DFT (PBE) predicts that Fe₃PtNi₃ (R3m) (-2.4% biaxial strain in the (0001) plane) has a cell volume per atom of 11.9 A^3/atom.
DFT (PBEsol) gives Ta3Nb2N5 (Cm) an electronic DOS in a window of about ±0.2 eV centered on the Fermi energy of 0.061 states/eV per atom.
rev-vdW-DF2 predicts that FeSe (P4/nmm) (+3% uniaxial strain along [110]) (remark: doubtful) has an average strain perpendicular to the loading direction of -0.793 %.
PBE+D4 predicts that a sheet of indium monoselenide has an electron affinity χ of 4.49 eV.
PW91 predicts that CoZnO₂ (P3m1) (remark: not the ground state; doubtful: the average over energy may be far from the value at the Fermi level itself, and can even change the other way) has an electronic DOS in a window of about ±0.2 eV centered on the Fermi energy of 0.406 states/eV per atom.
r²SCAN+SOC gives ZnTiRh₂ (Fm3̄m) a cell volume per atom of 13.8 A^3/atom.
SevenNet-0 (machine-learned potential) gives Ca₃BPO₃ (P6₃/mmc) a compression modulus of 58 GPa.
r2SCAN meta-GGA predicts that NbW (Cmmm) has an electronic DOS in a window of about ±0.2 eV centered on the Fermi energy of 0.644 states/eV per atom, a ⟨v_F⟩ of 7.268 10⁵ m/s, a Hill shear modulus of 72.16 GPa and a VRH Young's modulus of 197.1 GPa.